First-principles data

formula	symmetry	case	method	remark	computed VBM–CBM gap [eV]
Lu₄InGaN₂	#187	fixed Y₄InGaN₂ cell	HSE	-	0.00
Pt₃CoCu₆Al₂	#8	-	HSE	-	0.00
MnAu₅Sb	#123	-	HSE	-	0.00
Ru₆CoCu	#200	fixed Ru₆CoAg cell	PBEsol+DMFT	-	0.00
ZnCdTe₂	#115	uniaxial strain ∥ [110]: +3%, transverse dimensions constant	HSE	-	1.60
Zr₂CrMnCo₂	#63	+1.5% (100) biaxial strain	HSE	doubtful: it relaxed to a cell whose proportions differ from the given one's by over 8%	0.00
Sc₂In₂Al₃N₇	#8	-2.4% [010] uniaxial strain	vdW-DF-cx	-	1.84
W2SO5	P4mm	+2.4% shear strain between [001] and [110]	TM	doubtful: it relaxed to a cell whose proportions differ from the given one's by over 8%	0.75
CdMg3Se2Te2	R3m	-	DD-r2SCANH	-	2.75
KNaCdSnS4	I-4	I-4 order with 100% unlike pairs	WC	-	1.91
Nb₄FeCu₃	#123	-	r²SCAN	-	0.00
Ag₄CdHgBr₈	#38	-	r²SCAN	-	1.61